trigonal EuTiNb2N4 (P-3m1, trigonal) / r²SCAN / net moment: 0.88 μB/atom
LuO<sub>6</sub>Sr<sub>2</sub>Ta (R-3) / r²SCAN / net moment: 0.00 μB/atom
Cl<sub>6</sub>LiMoRb<sub>2</sub> (R3) / r²SCAN / energy of formation: -1.84 eV/atom
CaNa<sub>6</sub>Se<sub>4</sub> (P6<sub>3</sub>mc) / r2SCAN+rVV10 / energy of formation: -1.35 eV/atom